DFT-r2SCAN gives NaHoGeO4 (Pnma) (remark: 4f levels left out) an energy above the convex hull of 0.0 meV atom⁻¹ and a ρ of 5.64 g/cc. DFT-r2SCAN gives Ag3SiF7 (Cm) a Raman shift of the strongest line of 75 cm^-1, an area percentage of the strongest Raman peak of 26, a Raman scattering efficiency S of the strongest mode of 64 ×10⁻⁹ per cm per sr, a total Raman scattering efficiency S of 240 ×10⁻⁹ per cm per sr and a Tr(ε_∞)/3 of 2.83. HSE06+SOC gives rhombohedral Bi2Sn3Te2S4 (R-3m, #166) an intrinsic a-axis conductivity per unit relaxation time (σ_a/τ) at T = 300 K of 0.15 ×10¹⁸ per Ω m s, an intrinsic a-axis conductivity per unit relaxation time (σ_a/τ) at T = 600 K of 1.4 ×10¹⁸ per Ω m s and an intrinsic a-axis conductivity per unit relaxation time (σ_a/τ) at T = 900 K of 3.7 ×10¹⁸ per Ω m s. DFT-r2SCAN predicts that anatase hafnium dioxide (I4_1/amd, #141) has an ω_LO,max of 772 cm^-1. DFT-HSE06 gives holes in Ho3AlC (Pm-3m) a Seebeck coefficient S at T = 600 K and doping concentration 1e+18 cm⁻³ of -31 μV K⁻¹, a Seebeck coefficient S at T = 600 K and doping concentration 1e+19 cm⁻³ of -30 μV K⁻¹, a Seebeck coefficient S at T = 600 K and doping concentration 1e+20 cm⁻³ of -11 μV K⁻¹ and a Seebeck coefficient S at T = 600 K and doping concentration 1e+21 cm⁻³ of 72 μV K⁻¹. r²SCAN+U predicts that rhombohedral MgCoFe4O8 (R3m, #160) (at 600 K) has a median mean free path Λ of thermal energy carriers of 57 nm, a median group velocity of heat-carrying phonons of 3.9 km s⁻¹ and a median relaxation time τ of the heat carriers of 13 ps. r²SCAN+rVV10 predicts that monoclinic AgGaTeS (Cc, #9) has a percent a-axis strain at 1% volumetric strain of 0.33, a percent change in lattice parameter b per 1% change in volume of 0.26 and a Δc/c (%) per 1% ΔV/V of 0.34. DFT-r2SCAN gives tetragonal Na2PtH4 (I4/mmm, #139) (at 300 K) a median mean free path Λ of thermal energy carriers of 17 nm, a median group velocity of heat-carrying phonons of 1.7 km s⁻¹ and a median relaxation time τ of the heat carriers of 10 ps. DFT-r2SCAN gives 6H-Ba3CaIr2O9 (C2/c, #15) a nearest-neighbour bond length d(Ir–O) of 1.92 angstrom, a nearest-neighbour bond length d(Ca–O) of 2.24 angstrom and a nearest-neighbour bond length d(Ba–O) of 2.93 angstrom. DFT-r2SCAN gives defect chalcopyrite manganese gallium sulfide a dν/dP of the highest-wavenumber mode of 8.7 cm-1/GPa, a Grüneisen parameter of the highest-frequency mode of 1.09, a minimum mode Grüneisen parameter γ_min (ω ≥ 50 cm-1) of 0.0 and a B_0 of 44 GPa. DFT-r2SCAN predicts that orthorhombic CoB (cobalt monoboride) (Pnma, #62) (at 600 K) has a v_median of heat carriers along the axis of smallest κ of 2.6 km s⁻¹ and a median relaxation time of heat-carrying phonons along the lowest-κ direction of 3.9 ps. r²SCAN+rVV10 gives BiF5 (I4/m) a Bi RMS displacement per axis at 0 K of 0.034 angstrom and a F RMS displacement per axis at 0 K of 0.072 angstrom. r²SCAN+rVV10 and r²SCAN predicts that monoclinic C3H5N5O3Zn (Cc, #9) has a second-order elastic constant C46 of 4.3 GPa. HSE06+SOC predicts that holes in BiInSeS2 (P21/m) has a maximum power factor per unit relaxation time (PF/τ) at 300 K of 29 ×10¹⁰ W/(m K² s), a maximum power factor per unit relaxation time (PF/τ) at 600 K of 46 ×10¹⁰ W/(m K² s) and a maximum power factor per unit relaxation time (PF/τ) at 900 K of 60 ×10¹⁰ W/(m K² s). DFT-r2SCAN gives Sr3CaRhO6 (R-3c) (remark: may be too low, without LO-TO splitting) a maximum phonon wavenumber of 596 cm^-1. DFT-r2SCAN gives monoclinic Zn3SeS2 (Cc, #9) (at 600 K) a cubic-to-harmonic force ratio in percent at classical thermal displacements of 29 and a Γ_4ph as a percentage of Γ_total for heat-carrying phonons of 24. r²SCAN+SOC predicts that B20 PtAl (P2_13, #198) (remark: The undoped crystal's own electrons and holes change the coefficient by 10 μV/K or more up to 10²¹ per cm³ at 300 K, up to 10²¹ at 600 K and up to 10²¹ at 900 K, and the second set's often at heavier doping and lower temperature too. Those values hang on the overlap, and on giving electrons and holes the same relaxation time. HSE06 gives these bands no gap) has a carrier concentration n = p in the undoped material at 300 K of 8.4e+20 cm^-3, a carrier concentration n = p in the undoped material at 600 K of 9.1e+20 cm^-3 and a carrier concentration n = p in the undoped material at 900 K of 1e+21 cm^-3. HSE06+SOC gives holes in Pd3Bi2Se2 (C2/m) a Seebeck coefficient S at T = 900 K and doping concentration 1e+18 cm⁻³ of -10 μV K⁻¹, a Seebeck coefficient S at T = 900 K and doping concentration 1e+19 cm⁻³ of -10 μV K⁻¹, a Seebeck coefficient S at T = 900 K and doping concentration 1e+20 cm⁻³ of -10 μV K⁻¹ and a Seebeck coefficient S at T = 900 K and doping concentration 1e+21 cm⁻³ of -16 μV K⁻¹. r²SCAN+rVV10 predicts that triclinic MgAl2Te3Se (P1, #1) has a heat of formation of -0.79 eV/atom. DFT-r2SCAN gives orthorhombic Mg2GaSbN4 (Pmn2_1, #31) a heat of formation of -0.56 eV/atom. r²SCAN+U gives monoclinic FeNbO4 (iron orthoniobate) (C2/m, #12) (at 300 K) a wavenumber below which modes carry 50% of the heat in a polycrystal with 100 nm grains of 96 cm^-1 and a wavenumber below which modes carry 90% of the heat in a polycrystal with 100 nm grains of 329 cm^-1. r²SCAN+rVV10 gives rhombohedral ZnMnTeSe (R3m, #160) (at 300 K) a lattice thermal conductivity κ_L of 11 W/(m K), a κ_L (isotopically pure) of 11 W/(m K), a lattice thermal conductivity κ_L for 100 nm grains of 5.0 W/(m K), a phononic thermal diffusivity of 7.2 mm²/s, a constant-volume heat capacity of 1.50 MJ/(m³ K) and a heat-capacity-weighted mean anharmonic linewidth relative to frequency (%) of 1.2. r²SCAN and r²SCAN+rVV10 gives W2SeS3 (P-6m2) a n_o of 3.697 and a refractive index n_c (E ∥ c) of 2.383. HSE06+SOC gives conduction electrons in hexagonal NaBeAs (P6_3/mmc, #194) a Seebeck coefficient S at T = 900 K and doping concentration 1e+18 cm⁻³ of -744 μV K⁻¹, a Seebeck coefficient S at T = 900 K and doping concentration 1e+19 cm⁻³ of -546 μV K⁻¹, a Seebeck coefficient S at T = 900 K and doping concentration 1e+20 cm⁻³ of -350 μV K⁻¹ and a Seebeck coefficient S at T = 900 K and doping concentration 1e+21 cm⁻³ of -167 μV K⁻¹. DFT-r2SCAN gives monoclinic Ir4Si5 (P2_1/m, #11) a T_c (μ* = 0.10) of 0.11 K and a T_c (μ* = 0.16) of 0.00 K. In the lab, RbAuO2 (Cmcm) shows a density of 6.2 g/cm³ (KCuO2 type, X-ray diffraction). DFT-r2SCAN predicts that orthorhombic RbAuO2 (Cmcm, #63) has an energy above the convex hull of 0.0 meV atom⁻¹, a cohesive energy E_c of 3.35 eV/atom, a ρ of 6.03 g/cc and a ΔE_f with SOC of -0.915 eV/atom. DFT-r2SCAN gives orthorhombic Rb2O2H2SeCl4 (Cmc2_1, #36) a second-order elastic constant C11 of 23.0 GPa, a second-order elastic constant C12 of 12.1 GPa, a second-order elastic constant C13 of 8.5 GPa, a second-order elastic constant C22 of 25.9 GPa, a second-order elastic constant C23 of 11.9 GPa and a second-order elastic constant C33 of 25.7 GPa. DFT-r2SCAN gives trigonal InGeIrO6 (P-31c, #163) (at 300 K) a lattice thermal conductivity κ_L of 13 W/(m K), a κ_L (isotopically pure) of 13 W/(m K), a lattice thermal conductivity κ_L for 100 nm grains of 7.1 W/(m K), a phononic thermal diffusivity of 4.6 mm²/s, a constant-volume heat capacity of 2.74 MJ/(m³ K) and a heat-capacity-weighted mean anharmonic linewidth relative to frequency (%) of 1.2. DFT-r2SCAN predicts that CoPSe (Pbca) has an ω_LO,max of 461 cm^-1. DFT-r2SCAN predicts that rhombohedral GdCuO2 (R-3m, #166) (at 600 K) has a phonon frequency below which 50% of the heat is carried of 45 cm^-1 and a phonon frequency below which 90% of the heat is carried of 122 cm^-1. DFT-r2SCAN predicts that tetragonal Ba2SrIn2O6 (I4/mmm, #139) has a heat of formation of -2.45 eV/atom. r²SCAN+rVV10 gives tetragonal Rb2HfBrCl5 (I4mm, #107) an average phonon frequency of the Rb atoms of 58 cm^-1, an average phonon frequency of the Hf atoms of 121 cm^-1, an average phonon frequency of the Br atoms of 109 cm^-1 and an average phonon frequency of the Cl atoms of 164 cm^-1.